Simulation summary

Within r2SCAN ΔSCF on r2SCAN+rVV10 geometries, a surface Si atom (bonded to 3 Si, and to Si of the adsorbate; 0.3 Å below the adsorbate-free surface's top heavy atom; one of 2 alike) beside intact adsorbed SiF2 on bare Si(100) in the p(2×2) buckled-dimer reconstruction (adsorbed at a surface density of 0.85 × 10¹⁴ per cm²) (remark: its lab check passed, but had no case like this) is found to have a Si 2p3/2 BE (vs. E$_{vac}$ of the adsorbate-free surface, one-point calibration to experiment) of 104.10 eV, a XPS chemical shift of Si 2p3/2 from the substrate component of -0.14 eV, an initial-state part of BE(Si 2p3/2) − BE(substrate Si 2p3/2) of -0.10 eV and a final-state contribution to the Si 2p3/2 core-level shift relative to the substrate peak of -0.04 eV.